{"compound": "antimony atom replacing selenium in a free-standing 2H-WSe₂ monolayer", "method": "HSE06", "remark": "not checked against measurements", "E_f (q = 0) vs. solid Sb and solid Se [eV]": 2.42}
{"compound": "interstitial H in amorphous In-Ga-O with an In/Ga atomic ratio of 1/5", "system": "charge: -1, H–Ga bond: 1.89 Å, H–In bond: 1.94 Å, nearest O to H: 2.46 Å", "method": "r2SCAN", "remark": "a learned potential made the glass; this method's wavenumbers just missed their lab check", "maximum harmonic vibrational wavenumber of H [cm^-1]": 1125, "net Bader charge of H [e]": -0.46}
{"compound": "Si₂₂C₂₂O₃₃H₆₆ model of organosilicate glass (SiCOH) with a methyl-to-silicon ratio of 1", "system": "reaction Si-O + HBr → Si-Br + H-O of one molecule with one Si-O bond, at one 1.64 Å bond picked for a low transition state, with the attacked Si bonded to O at 1.61, O at 1.64, O at 1.64 and C at 1.84 Å, and the leaving O to 2 Si at an angle of 127° to the bond, with the molecule beside it, before it reacts", "method": "r2SCAN+rVV10", "remark": "the glass is a bond-switching model", "Si–O distance (attacked atom to leaving atom) [angstrom]": 1.66, "distance from the molecule-derived Br to the attacked Si site [angstrom]": 4.30, "d(Br_molecule–H_transferred) [angstrom]": 1.46, "leaving O–transferred H separation [angstrom]": 1.77}
{"compound": "gas-phase ion-pair dissociation e⁻ + GeHI → GeH⁺ + I⁻ + e⁻", "method": "r2SCAN-D4//ωB97X-D3(BJ)", "remark": "not checked against measurements", "reaction threshold energy from thermochemistry at 0 K [eV]": 7.87}
{"compound": "non-crystalline Ga-Zn oxide of metal composition Ga:Zn = 5:1", "system": "O atom (bonded to 3 Ga; 3.88 Å from the defect) at interstitial H (charge -1; as H on metal; nearest metals Ga at 1.7 Å, Ga at 2.0 Å, Ga at 2.5 Å, Zn at 2.9 Å and Ga at 3.1 Å)", "method": "HSE06 on r2SCAN geometries", "remark": "such values missed their lab check; a learned potential made the glass; usually not the lowest form at this charge", "C_Q(¹⁷O) [MHz]": 5.84}
{"compound": "migration of the H atom deeper into tetragonal WSi₂ at its Si-terminated (112) surface", "system": "the most weakly bound atom of an adsorbed layer of 9.7 H atoms/nm² (8 per cell), with the others left on the surface, from its most stable site on the surface to that up to 2.15 Å deep, no tunneling", "method": "rev-vdW-DF2 + harmonic transition-state theory", "remark": "not checked against measurements", "log₁₀(k/s⁻¹) at 200 °C": -4.2, "log₁₀(k/s⁻¹) at 300 °C": -1.2, "log₁₀(k/s⁻¹) at 400 °C": 0.9}
{"compound": "single H adatom on the Cu(100) surface", "method": "transition-state theory on PBEsol with r2SCAN+rVV10's prefactor", "remark": "the same calculation in r2SCAN+rVV10 missed its lab check on barriers", "surface-diffusion hop rate per path, lowest-barrier direction, 25 °C [s⁻¹]": 2e+09, "surface-diffusion hop rate per path, lowest-barrier direction, 100 °C [s⁻¹]": 1.1e+10, "surface-diffusion hop rate per path, lowest-barrier direction, 250 °C [s⁻¹]": 7e+10}
{"compound": "gas-phase dissociation RhMeF2 → RhF2 + CH3", "method": "r2SCAN-D4//ωB97X-D3(BJ)", "remark": "not checked against measurements", "ΔE_diss(0 K) [eV]": 2.09}